Computed values

compound	symmetry	system	functional	remark	result
iron manganese boride FeMnB2	#31	-	PBEsol	-	D(E) averaged from about 0.4 eV below to about 0.4 eV above EF 0.594 states/eV per atom; DOS spin polarization near EF -40.02 %; maximum atom-resolved spin moment 1.776 Bohr magnetons
manganese iron tin germanide Mn3Fe3SnGe	#187	SL with (m, n) = (1, 1)	PBEsol	-	D(E) averaged from about 0.4 eV below to about 0.4 eV above EF 0.948 states/eV per atom; DOS spin polarization near EF 10.88 %; maximum atom-resolved spin moment 1.766 Bohr magnetons
AlInGa2N2As2	#6	SL with (m, n) = (1, 1)	PBE	-	D(E) averaged from about 0.4 eV below to about 0.4 eV above EF 0.124 states/eV per atom
tantalum tungsten nitride TaWN2	#187	-	r2SCAN	-	D(E) averaged from about 0.4 eV below to about 0.4 eV above EF 0.391 states/eV per atom
intermetallic AgPd	#156	SL with (m, n) = (4, 4)	SCAN	doubtful	D(E) averaged from about 0.4 eV below to about 0.4 eV above EF 0.844 states/eV per atom
CoNiSi4	P4/mmm	-	revPBE	-	D(E) averaged from about 0.4 eV below to about 0.4 eV above EF 0.197 states/eV per atom
intermetallic Nb2Mo3W3	#166	SL with (m, n) = (1, 1)	WC	-	D(E) averaged from about 0.4 eV below to about 0.4 eV above EF 0.486 states/eV per atom
intermetallic Ni2SnBi	#187	SL with (m, n) = (1, 1)	r2SCAN	-	D(E) averaged from about 0.4 eV below to about 0.4 eV above EF 0.505 states/eV per atom
PdPtGeSi	#6	SL with (m, n) = (1, 1)	LDA	-	D(E) averaged from about 0.4 eV below to about 0.4 eV above EF 0.273 states/eV per atom
intermetallic ZnPb4	#68	-	PW91	doubtful	D(E) averaged from about 0.4 eV below to about 0.4 eV above EF 0.442 states/eV per atom
intermetallic TiVMo	#74	-	r2SCAN	-	D(E) averaged from about 0.4 eV below to about 0.4 eV above EF 0.866 states/eV per atom
FeRuSiP	#6	SL with (m, n) = (2, 2)	PBEsol	-	D(E) averaged from about 0.4 eV below to about 0.4 eV above EF 0.584 states/eV per atom; DOS spin polarization near EF -20.48 %; maximum atom-resolved spin moment 0.820 Bohr magnetons
intermetallic AgCuNiSn	#6	SL with (m, n) = (4, 4)	LDA	-	D(E) averaged from about 0.4 eV below to about 0.4 eV above EF 0.462 states/eV per atom
TaNbCN	#156	-	PBEsol	-	D(E) averaged from about 0.4 eV below to about 0.4 eV above EF 0.484 states/eV per atom
intermetallic PtNiCu	#156	-	r2SCAN+rVV10	doubtful	D(E) averaged from about 0.4 eV below to about 0.4 eV above EF 0.753 states/eV per atom; DOS spin polarization near EF -55.11 %
intermetallic CrMo	#65	SL with (m, n) = (3, 3)	PBE	-	D(E) averaged from about 0.4 eV below to about 0.4 eV above EF 0.809 states/eV per atom
ZrPtSi2	Pmn21	-	PBE	-	D(E) averaged from about 0.4 eV below to about 0.4 eV above EF 0.337 states/eV per atom
intermetallic ScNb	#164	SL with (m, n) = (2, 2)	PBE	-	D(E) averaged from about 0.4 eV below to about 0.4 eV above EF 1.333 states/eV per atom
Pb2CSn	#115	-	PBEsol	-	D(E) averaged from about 0.4 eV below to about 0.4 eV above EF 0.542 states/eV per atom
TiNbSiGe	#25	-	RPBE	-	D(E) averaged from about 0.4 eV below to about 0.4 eV above EF 0.592 states/eV per atom
copper nickel germanide CuNi2Ge2	#51	-	PBE	-	D(E) averaged from about 0.4 eV below to about 0.4 eV above EF 0.481 states/eV per atom
Co2Pd2Si3Ge	#6	-	WC	-	D(E) averaged from about 0.4 eV below to about 0.4 eV above EF 0.383 states/eV per atom
SnP (tin monophosphide)	#164	-	LDA	-	D(E) averaged from about 0.4 eV below to about 0.4 eV above EF 0.233 states/eV per atom
intermetallic BaSrPt2Al2	#25	SL with (m, n) = (1, 1)	PBE	-	D(E) averaged from about 0.4 eV below to about 0.4 eV above EF 0.676 states/eV per atom